MgAu2ZnAl (11-20) surface (P3m1, No. 156), 4.4 Å thick film / DFT-r2SCAN / calculated band gap: 0.0 eV